DFT results

compound, symmetry, case, method, mean binding energy of the H [eV per atom], "swelling with the H, against the emptied crystal [%]", energy above rivals with all the H removed [meV per atom], size of the swelling with its H [%], mean binding energy of H [eV]
BaGaHSn, "P3m1, trigonal", element: H, r²SCAN, 0.50, 1.2, 9, 1.2, 0.50